Simulation summary

Formula & Space group & System & Functional & Remark & Result \\
\hline
VOF$_2$ (vanadyl difluoride) & No. 44 & sheet, 1-layer slab & PBEsol+DMFT & - & largest lasting moment of a d shell in the paramagnet 1.053 μB; largest instantaneous moment of a d shell 1.560 μB \\
NbVInC & No. 164 & - & HSE06 & - & elastic constant C33 289.8 GPa; elastic constant C44 114.5 GPa; Poisson's ratio (Hill average) 0.226 \\
V$_2$Co$_3$NiSi$_6$ & No. 160 & neutral Si vacancy (site 3 of 6), 36-atom host supercell & HSE06 & - & density of states within about 0.4 eV of the Fermi level 0.312 states/eV per atom \\
AuGa & - & (10-10) film, ≈10 Å thick, Ga → Si substitution at the outermost Ga sites & r2SCAN & doubtful & density of states within about 0.2 eV of the Fermi level 0.326 states/eV per atom \\
Y$_3$Ni$_2$CuAl$_3$ & - & (10-10) film, approximately 12 Å thick, indexed in the ordered unit cell, with La on the outermost Y sites & PBEsol & - & work function 2.59 eV \\
Ag$_2$GeTe$_3$ & No. 36 & - & HISS & - & calculated smallest direct gap 1.011 eV \\
Cs$_2$AgAuCl$_6$ & No. 139 & (100) facet, 14.4 Å thick film & MACE-MPA-0 (machine-learned potential) & - & surface energy 0.10 J/m2 \\
MgS$_2$ & No. 205 & (001) facet, 12.1 Å thick film & LAK & - & ionization potential 5.95 eV \\
Sr$_2$AgBi & No. 225 & neutral Sr vacancy, 32-site supercell, all Δμ = 0 relative to the elemental phases & LDA & doubtful: it includes the strain energy of another functional's geometry & formation energy 2.86 eV \\
hcp iron & - & substitutional Ru dopant, 1/36 substitution & PBEsol & doubtful: the run may have ended in a false, metastable or unconverged electronic or spin state & spin polarisation near the Fermi level 0.14 %; net spin moment of the cell 0.183 μB; largest spin moment on one atom 0.781 μB \\
InAl$_2$NP$_2$ & No. 44 & - & MACE-MPA-0 (machine-learned potential) & - & bulk modulus 100 GPa \\
Ni2GeSi & P21/m & (001) surface, 11.3 Å film & r2SCAN & - & work function 4.58 eV \\
TaNb$_{14}$Rh & No. 123 & - & SOGGA & - & density of states within about 0.4 eV of the Fermi level 1.166 states/eV per atom \\
Y$_5$Ni$_2$Te & No. 69 & - & HSE06 & - & density of states within about 0.4 eV of the Fermi level 0.693 states/eV per atom \\
LaCuGa & No. 189 & (10$\bar{1}$0) facet, 12.2 Å thick film & HSE06 & - & density of states within about 0.2 eV of the Fermi level 0.589 states/eV per atom \\
FeF$_2$ (ferrous fluoride) & No. 12 & (110) facet, 6.5 Å thick film & r2SCAN & not the ground state & largest spin moment on one atom 3.725 μB \\